First-principles data

[DFT-r2SCAN] monoclinic Ta5Mo2 intermetallic in C2/m, monoclinic: resistivity times mean free path along worst axis = 11.0 ×10⁻¹⁶ Ω m²
[DFT-r2SCAN] Ta6FeAl in Pm-3: shear modulus = 95.7 GPa, Young's modulus = 245 GPa, Poisson ratio = 0.28, density = 14.4 g/cm³, hydrostatic bulk modulus = 188 GPa, universal anisotropy index = 0.47
[DFT-r2SCAN] orthorhombic calcium bismuth zinc oxide (Ca2BiZnO5) in Cmc21, orthorhombic: field gradient Vzz (Bi) = -18.7 ×10²¹ V/m², field gradient's asymmetry (Bi) = 0.09, quadrupole coupling size (Bi) = 191 MHz, highest NQR line (Bi) = 31.8 MHz, field gradient Vzz (Zn) = -3.18 ×10²¹ V/m², field gradient's asymmetry (Zn) = 0.61
[DFT-r2SCAN] Sc3Co5B2 in P4/mbm: magnetisation = 0.021 T, spin polarisation at Fermi level = -2 %
[DFT-r2SCAN] trigonal ordered Zr1.5Ti0.5CSb in P3m1, trigonal: mean Bader charge (Zr) = 1.64 e, mean Bader charge (Ti) = 1.52 e, mean Bader charge (C) = -2.17 e, mean Bader charge (Sb) = -1.04 e
[DFT-r2SCAN] tetragonal YPd2Ga2 intermetallic in I4/mmm, tetragonal: interband ε2 (0.5 eV) = 70, interband ε2 (0.75 eV) = 41, interband ε2 (1 eV) = 31, interband ε2 (1.25 eV) = 22, interband ε2 (1.5 eV) = 16, interband ε2 (2 eV) = 8.4
[DFT-r2SCAN] tetragonal titanium tantalum ruthenium boride (TiTa2Ru5B2) in P4/mbm, tetragonal, 99Ru nuclear gamma resonance (NGR) spectrum: mean isomer shift against Ru metal = -0.11 mm/s
[r²SCAN+U+rVV10] monoclinic Br4 O1 Rb1 W1 in C2/m, monoclinic: elastic constant (C44) = 19.4 GPa, elastic constant (C55) = 8.6 GPa, elastic constant (C66) = 12.3 GPa, elastic constant (C15) = -2.7 GPa, elastic constant (C25) = -1.3 GPa, elastic constant (C35) = -1.3 GPa